Within PET-MAD-S 1.6 (machine-learned potential), RbNaTiF6 [F-43m] is found to have a volume of 16.0 Å³ per atom.

La8Se [P-62m] was studied in PET-OMAD-S (machine-learned potential), where its formation energy equals -0.46 eV per atom.

Within DFT-PBEsol, ordered PdSi0.25Ge0.75 [Pm] is found to have a formation energy of -0.53 eV per atom.

Within DFT-PBEsol, GdLaPt4 [F-43m] is found to have a formation energy of -1.09 eV per atom.